Simulation summary

When antipolar orthorhombic Pbca ZrO2 with a strontium cation fraction of 3.12% and a compensating oxygen-vacancy concentration of 1.56% of O sites (clamped to the polar phase's (111) plane at +3% biaxial strain, in its own lowest orientation, one quasi-random Zr31SrO63 cell) is calculated with DFT-r2SCAN (remark: not checked against measurements), the theoretical band gap (counting any defect levels) is 4.10 eV. We ran HSE06 on r²SCAN+rVV10 geometries on anatase-phase TiO2 ((112) film at -1% biaxial strain, space group C2/c) (remark: not checked against measurements) and found that its theoretical band gap is 3.67 eV. We ran rev-vdW-DF2 on 1L-MoSe2 on polar 1L-Ga2Se3 (α-In2Se3 type) (2×2 on √3×√3 cells, rotated by 30°, the polar layer strained to fit, the polar layer's dipole away from MoSe2, which lies on its sixfold side) (remark: not checked against measurements) and found that its theoretical band gap is 0.46 eV. We ran G0W0@r²SCAN on r²SCAN+rVV10 geometries on w-ZnO (stress-free) (remark: the same calculation in HSE06 missed its lab check; an electronic state is unsure) and found that its theoretical band gap is 3.09 eV. When monoclinic (P21/c) Hf0.5Zr0.5O2 with Ti on 12.5% of the cation sites (stress-free, one quasi-random Hf14Zr14Ti4O64 cell) is calculated with HSE06 on r²SCAN+rVV10 geometries (remark: not checked against measurements), the theoretical band gap (counting any defect levels) is 4.60 eV. When ZrO2 in the tetragonal P42/nmc phase with 3.12% cerium substitution on the cation sublattice (stress-free, one quasi-random Zr31CeO64 cell) is calculated with DFT-HSE06 (remark: not checked against measurements), the theoretical band gap (counting any defect levels) is 4.45 eV. When the zinc-blende phase of Al0.75Sc0.25N in which magnesium substitution for 6.25% of the cations is compensated by vacancies on 2.08% of the nitrogen sublattice (stress-free, one quasi-random Al33Sc12Mg3N47 cell) is calculated with DFT (LDA) (remark: the same calculation in HSE06 missed its lab check), the theoretical band gap (counting any defect levels) is 0.61 eV. When wurtzite ZnO with Li on 8.33% of the cation sites and Ga on 8.33% of the cation sites (stress-free, one quasi-random Zn40Li4Ga4O48 cell) is calculated with DFT-HSE06 (remark: this method missed its lab check), the theoretical band gap (counting any defect levels) is 2.37 eV. When polar orthorhombic (Pca21) ZrO2 with In on 3.12% of the cation sites and Ta on 3.12% of the cation sites (stress-free, one quasi-random Zr30InTaO64 cell) is calculated with r²SCAN+rVV10 (remark: not checked against measurements), the theoretical band gap (counting any defect levels) is 4.13 eV. We ran r²SCAN+rVV10 on Hf0.5Zr0.5O2 in the tetragonal P42/nmc phase with 6.25% cerium substitution on the cation sublattice (clamped to the polar phase's (111) plane at 0% biaxial strain, in its own lowest orientation, one quasi-random Hf15Zr15Ce2O64 cell) (remark: not checked against measurements) and found that its theoretical band gap (counting any defect levels) is 2.75 eV. We ran DFT-HSE06 on Yb-substituted polar orthorhombic HfO2 with Yb on 18.8% of cation sites and 4.69% of the O sites vacant to compensate it (stress-free, one quasi-random Hf26Yb6O61 cell) (remark: not checked against measurements; the polar phase is strongly distorted; a more distorted form of the stress-free polar phase is lower; 4f levels left out) and found that its theoretical band gap (counting any defect levels) is 5.64 eV. We ran DFT-PBEsol on layered hexagonal (held flat) AlN with Ca on 16.7% of the cation sites and V on 8.33% of the cation sites (stress-free, one quasi-random Al36Ca8V4N48 cell) (remark: the same calculation in HSE06 missed its lab check) and found that its theoretical band gap (counting any defect levels) is 0.16 eV.